DFT results

| Crystal | Space group | Functional | Heat of formation [eV per atom] |
|---|---|---|---|
| RhCs$_{4}$O$_{4}$ | C2/m | GGA-PBEsol | -1.20 |
| Sn$_{2}$BaGe | I$\bar{4}$2m | HSE06 | -0.37 |